Computed values

Q: What does HSE06 on r2SCAN geometries give for an O atom (bonded to 3 In and 1 Ga at 1.87 to 2.53 Å) in a-InGaZnO₄ model prepared by cooling at 270 K/ps (defect-free, quenched sample 2) (remark: such values missed their lab check; a learned potential made the glass)?
A: The nuclear quadrupole coupling constant C_Q of ¹⁷O is 3.16 MHz.